First-principles data

| Crystal | Symmetry | System | Theory | Remark | Result | experimental value |
|---|---|---|---|---|---|---|
| rhombohedral ScInAlGaO6 | R3 | - | DFT (PBEsol) | - | calculated energy band gap 3.13 eV | - |
| orthorhombic Mg2Hg | Pnma | (100) slab, 9.2 Å thick layer | DFT-LDA | - | DOS near E_F (about ±0.2 eV) 0.298 states/eV per atom | - |
| monoclinic ordered Ge0.4Sn0.6 | C2/m | Bi_Ge center (site 1 of 2), sublattice concentration 1/12 | DFT-LDA | - | substitution energy E_sub 0.18 eV | - |
| Pd | Fm-3m | (001) surface, 3.9 Å film | PW91 | doubtful: it includes the strain energy of another functional's geometry | E_surf 1.49 J m⁻² | Pd (fcc, Fm-3m): mean surface energy 2.1 J/m² |
| trigonal Cd3Hg3SSe5 | P3m1 | S_i^{×} center, 36-atom cell, chemical potentials of the pure elements | r2SCAN meta-GGA | - | formation energy 1.25 eV | - |
| Sc4O3Se2S | C2 | (100) surface, 4.4 Å film | DFT-LDA | - | EA 3.97 eV | - |
| cubic Ge3N4 (germanium nitride) | I-43d | Sb_Ge center, sublattice concentration 1/12 | SevenNet-0 (machine-learned potential) | - | substitution energy E_sub 1.89 eV | - |
| Ta2W4CN5 | Cm | O substituting for N (site 2 of 5), 10% O | r2SCAN meta-GGA | - | a-axis lattice constant 5.838 Å; cell length b 5.774 Å; lattice parameter c 7.658 Å; mean dopant–neighbour distance over the 6 closest atoms 2.289 Å; lattice volume change on a per-atom basis 0.818 % | - |